DFT results

## Hg2NBr (P63/mmc)
r2SCAN+rVV10 results
mean Bader basin volume (Hg): 24.8 Å³
mean Bader basin volume (N): 11.2 Å³
mean Bader basin volume (Br): 41.0 Å³

## CH3KN2O (Pbca)
r2SCAN+rVV10 results
field gradient Vzz (O): 12.4 ×10²¹ V/m²
field gradient's asymmetry (O): 0.89
quadrupole coupling size (O): 7.67 MHz
highest NQR line (O): 2.06 MHz